Computed values

optB88-vdW//rev-vdW-DF2 predicts that PH3(ads) on Ru(0001) (remark: the same calculation in rev-vdW-DF2 missed its lab check on binding energies; some starts fell apart, so it may be short-lived) has a G_ads (harmonic), 10 Pa, 200 °C of -0.47 eV, a G_ads (harmonic), 10 Pa, 300 °C of -0.25 eV and a G_ads (harmonic), 10 Pa, 400 °C of -0.03 eV.
rev-vdW-DF2 gives SiCl4 adsorbed on the NiSi (010) facet terminated by nickel and silicon (b axis shortest, c axis longest) (remark: this method missed its lab check on binding energies) a G_ads (harmonic), 10 Pa, 200 °C of 0.78 eV, a G_ads (harmonic), 10 Pa, 300 °C of 1.01 eV and a G_ads (harmonic), 10 Pa, 400 °C of 1.23 eV.